First-principles data

Calculations on a freestanding polar orthorhombic (Pmn2_1) HfO2 (101) slab with 6 cation layers (Miller indices referred to the 3.4 × 5.1 × 3.8 Å cell, 1 H2O per face per 26 Å² surface cell, face labels follow the polarization of the film as cut) with PBEsol on r2SCAN+rVV10 geometries (remark: not checked against measurements; the film left that phase as it relaxed, and what it became depends on the search; sensitive to the arrangement of H) yield a vacuum level at the polarization's positive face minus that at its negative face of -0.32 eV.